With r²SCAN, we obtain for xenotime-type scandium arsenate a density of 4.41 g/cm³, an energy above competing phases of -117 meV/atom and a cohesive energy of 5.51 eV/atom. Calculations on Mn2AlC (R-3m) with PBEsol yield a shear modulus of 97 GPa and a Young's modulus of 242 GPa.